First-principles data

Calculations on polar orthorhombic (Pca21) HfO2 ((101) film at +2% biaxial strain) with r²SCAN+rVV10 yield a mean q_B(Hf) of 2.74 e and a mean q_B(O) of -1.37 e.